First-principles data

rutile titanium dioxide, substitutional Ta on the Ti site, net spin 0 μB at charge +1 and 1 μB at charge 0 by DD-r2SCAN (remark: depends on the cell's size) => generalised configuration coordinate offset ΔQ between the +1 and 0 charge states 1.52 amu^½ Å, largest atomic displacement between the +1 and 0 charge states 0.08 Å
the gas-phase dissociation ZnMe(tBu) → ZnMe + tBu by CCSD(T)//ωB97X-D3(BJ) (remark: not checked against measurements) => BDE(0 K) 2.80 eV
polar o-ZrO$_{2}$ co-doped on the cation sublattice with Y (9.38%) and V (9.38%), stress-free, one quasi-random Zr26Y3V3O64 cell, lowest unconstrained path found for polarization reversal in 32 formula units by HSE06 on r2SCAN+rVV10 geometries (remark: not checked against measurements; the polar phase is strongly distorted; the path passes a structure below both polar states) => switching barrier E$_{b}$ 11.8 meV per formula unit
α-quartz SiO$_{2}$(10$\bar{1}$0) surface with vicinal silanols at 7.6 per square nanometre, C atom (in C5H16NSi, which has no bond to the surface; bonded to 3 H and N; one of 2 alike) of reacted SiMe3(NMe2) (turned into C5H16NSi (with H from the slab, with no bond to the surface)), coverage 0.76 per nm² by PBEsol ΔSCF on r2SCAN+rVV10 geometries (remark: its lab check passed, but had no case like this; other products may be lower) => C 1s binding energy (referenced to the vacuum level of the adsorbate-free surface, calibrated to one measured line) 292.05 eV